Simulation summary

TiCrSe2 [P-3m1], (11-20) surface, 3.6 Å film
functional: PBEsol
electron work function: 4.33 eV

La3FeO6 [R3]
functional: RPBE
remark: doubtful: it includes the strain energy of another functional's geometry
enthalpy of formation: -2.69 eV per atom